Computed values

At the CCSD(T) (Psi4, jul-cc-pV(D+d)Z) level, the F3Si-OSiF3 + HF + H2O reaction shows an activation barrier of -0.173 eV.